First-principles data

formula	symmetry	theory	conduction-band effective mass [m₀]
hexagonal SSeW	P-6m2	GLLB-SC	0.41